First-principles data

With GGA-PBE, we obtain for Sr<sub>3</sub>AlN<sub>3</sub>(0001) surface [P6<sub>3</sub>/m] (t<sub>film</sub> = 13.3 Å) an IP of 3.32 eV.
Calculations on Na<sub>2</sub>AgAl<sub>3</sub>O<sub>6</sub> [C2/m] with GGA-PBEsol (remark: doubtful: the cell and its end members may not have kept one structure) yield a ΔE<sub>mix</sub> vs. R-3m NaAlO<sub>2</sub> and R-3m AgAlO<sub>2</sub> of 30.02 meV atom⁻¹.
With r2SCAN meta-GGA, we obtain for C15 LaIr<sub>2</sub> a DOS within ~0.4 eV of E<sub>F</sub> of 0.657 states/eV per atom.
With GGA-PBEsol, we obtain for substitutional F on the O site (F<sub>O</sub>) in periclase (magnesium oxide) (1 in every 16 substituted) (remark: doubtful) a total magnetic moment per cell of 0.334 μ_B and a max. atomic spin moment m<sub>s</sub> of 0.008 μ_B.
Calculations on KLiTaNbO<sub>6</sub> [R3] with GGA-PBEsol yield a theoretical energy band gap of 2.74 eV.
Calculations on a neutral Si vacancy (site 3 of 4) in SnSi4C3Ge2 [P3m1] (30-atom cell, from the pure elements) with GGA-PBE yield an E<sub>form</sub> of 1.86 eV.
Calculations on HfSn<sub>3</sub>O<sub>8</sub> [C2/m] with DFT-LDA yield a volume per atom of 12.0 Å3/atom.
With revPBE+D3(BJ), we obtain for Rb<sub>2</sub>AgInBr<sub>5</sub>Cl [I4mm] an E<sub>f</sub> of -1.40 eV/atom.
Calculations on a neutral Rh-on-Mo antisite (Rh<sub>Mo</sub>) in MoRh [R-3m] (Mo-rich limit, 32-atom supercell under -1% (0001) biaxial strain ({111} of the parent cubic lattice)) with r2SCAN meta-GGA yield an E<sub>form</sub> of -0.60 eV.
With r2SCAN meta-GGA, we obtain for neutral O at an interstitial site (O<sub>i</sub>) in NbSiC<sub>2</sub> [P6<sub>3</sub>mc] (simulation box of 32 atoms) a DOS within ~0.4 eV of E<sub>F</sub> of 0.336 states/eV per atom.
Calculations on ordered Ge<sub>1.5</sub>Si<sub>1.5</sub>N<sub>4</sub> [Imm2] with PET-OMat-S (machine-learned potential) yield an E<sub>f</sub> of -0.47 eV/atom.
With PBEsol0, we obtain for a (001) slab of stranskiite (CuZn<sub>2</sub>As<sub>2</sub>O<sub>8</sub>) (t<sub>film</sub> = 18.8 Å) a net magnetic moment μ of 0.08 μB per atom.
Calculations on substitutional Y on the Li site (Y<sub>Li</sub>) in CsCl-type LiHg [Pm-3m] (1 in every 16 substituted) with r2SCAN meta-GGA yield a DOS within ~0.4 eV of E<sub>F</sub> of 0.335 states/eV per atom.
With revPBE, we obtain for the (11-20) surface of B2NP [R3m] (8.7 Å film) (remark: doubtful: it includes the strain energy of another functional's geometry) a surface energy γ of 0.21 J m⁻².
With r2SCAN meta-GGA, we obtain for a neutral Mg vacancy in MgRuSn4 [I4/mcm] (24-atom cell) (remark: doubtful) a DOS within ~0.4 eV of E<sub>F</sub> of 0.237 states/eV per atom.
With GGA-PBE, we obtain for MnP-type nickel germanide(100) surface (t<sub>film</sub> = 8.1 Å) an average nearest-neighbor distance ⟨d<sub>NN</sub>⟩ of 2.377 Å, a film thickness measured between the outermost atomic centers of 7.308 Å and a separation of the closest pair of atoms of 2.337 Å.